Calculated properties

Task: estimate the BLYP result for Zn2AlInP2S2 (R3m) (2 + 2 superlattice).
Answer: E_f -0.72 eV per atom

Q: What does optB88-vdW give for a sheet of InS (two layers, turned 180°, S over a hollow)?
A: The ionisation energy is 6.39 eV.